Calculated properties

hydroxylated monoclinic HfO$_2$(001) surface (7.6 bridging OH/nm²), surface Hf atom (bonded to 6 O, and to Cl of the adsorbate; 1.1 Å below the adsorbate-free surface's top heavy atom) beside the adsorbed product of the step O-H* + AlCl3 → O-AlCl2* + HCl, surface concentration Γ = 0.95 nm⁻²
functional: PBEsol ΔSCF on r²SCAN+rVV10 geometries
remark: its lab check passed, but had no case like this; the product may have lower forms; less sure for a transition metal in a compound
Hf 4f7/2 binding energy shift relative to the substrate peak: 0.02 eV